MnFe$_3$Co$_2$Si$_2$ (space group R3m, no. 160) by r2SCAN → ρ 7.66 g/cc, energy relative to competing phases 52 meV per atom, cohesive energy per atom 4.81 eV per atom, density of states at the Fermi level 0.50 per eV per atom
Bi4Al5Ir3O18 (space group P2), (101) surface by r2SCAN (remark: may be polar) → surface formation energy 1.16 J/m2
ScAl3C3 (space group P63/mmc) by r²SCAN+rVV10 → ρ 3.33 g/cc, energy relative to competing phases -84 meV per atom, cohesive energy per atom 6.02 eV per atom
LaP (lanthanum phosphide) (space group P6$_3$/mmc, no. 194), (11$\bar{2}$4)-oriented surface by r2SCAN → ionization potential 3.69 eV
MnTa2O6 (space group P42/mnm) by PBE0 → magnetization M 0.00 μB/atom
Nb3WCrSiB2 (space group Fmm2) by LDA → mean atomic volume 12.5 Å3/atom
Mg$_3$WO$_6$ (space group R$\bar{3}$, no. 148) by DD-RSH-CAM with spin-orbit coupling → calculated DD-RSH-CAM minimum direct gap minus fundamental gap 0.12 eV
rutile-type chromium dioxide by HSE06 → calculated energy gap 0.00 eV
LiMg$_4$RhF$_{12}$ (space group Cmm2, no. 35) by r2SCAN → ρ 3.67 g/cc, energy relative to competing phases 13 meV per atom, cohesive energy per atom 4.67 eV per atom
Hf$_2$Os$_3$Al$_2$ (space group I4/mmm, no. 139) by r2SCAN → magnetization M 0.00 μB/atom
(211) NaLiCdSiTe$_4$ surface (space group I$\bar{4}$, no. 82) by r²SCAN+rVV10 → surface formation energy 0.40 J/m2
CuGeSiO$_5$ (space group Pnnm, no. 58) by r²SCAN+U+rVV10 → ρ 4.44 g/cc, energy relative to competing phases 147 meV per atom